Computed values

With r²SCAN, we obtain for SrMnSb<sub>2</sub> (P4/nmm, tetragonal) an a of 4.406 Å, a cell length c of 11.70 Å, a density of 5.643 g/cm³, a mean nearest-neighbor separation of 3.018 Å, a min. Sr–1NN distance of 3.435 Å and a longest center-to-vertex distance in the Sr coordination polyhedron of 3.898 Å.

Calculations on Ir2Cu3Al3 (P3m1) (+0.5% biaxial strain in the (0001) plane) with r²SCAN yield a density of states N(E) averaged over approximately E<sub>F</sub> ± 0.2 eV of 0.299 states/eV per atom.